formula & system & theory & remark & Fermi energy relative to the Si VBM at which charge states +1 and 0 are equally stable [eV] \\
\hline
an O dangling bond (backed by one Si) near the interface of SiO2 on Si(111) & 4.2 Å into the amorphous SiO2 from interface 1 & HSE06 & one site in one model; the defect moves or rebonds away from this site; its rebonding leaves an atom further out short of a bond; this method missed its lab check & 0.22 \\
ordinary Si–Si bond with 2 extra H atoms near the interface of Si$_{4}$O$_{5}$N$_{2}$ with Si(001) & distance from interface 2 into the amorphous Si$_{4}$O$_{5}$N$_{2}$: 0.1 Å & r²SCAN & one site in one model; one charge is only metastable; the passivant doesn't stay bonded at the defect; the defect moves or rebonds away from this site; includes a wider rearrangement of the stack; the same calculation in HSE06 missed its lab check & -1.13 \\